Q: What does DFT (LDA) give for AgCuAl in F-43m (remark: without LO-TO splitting)?
A: The maximum zone-center phonon frequency (no LO-TO splitting) is 253 cm^-1.